Calculated properties

Within DFT (r2SCAN), Ag2 Sb1 Se4 Y1 (space group P2/m) is found to have an elastic constant (C11) of 72.6 GPa, an elastic constant (C12) of 44.4 GPa, an elastic constant (C13) of 50.7 GPa, an elastic constant (C22) of 111 GPa, an elastic constant (C23) of 49.7 GPa and an elastic constant (C33) of 99.2 GPa.

SrBiRuO<sub>6</sub> (strontium bismuth ruthenium oxide) (space group P-31c) was studied in DFT (r2SCAN), where its nearest neighbours (Ru–O) equals 1.95 Å, its nearest neighbours (Bi–O) equals 2.13 Å and its nearest neighbours (Sr–O) equals 2.54 Å.